First-principles data

* HgPbSTe (R3m): DFT (PBE) (remark: doubtful: the gap is so narrow that the bands may be crossed or inverted) calculated smallest direct gap 0.310 eV
* rutile ZnF2 (P42/mnm), +0.75% shear strain between [001] and [100]: revPBE calculated smallest direct gap 3.709 eV [observed: unstrained ZnF2 (P42/mnm): band gap 7.0 eV]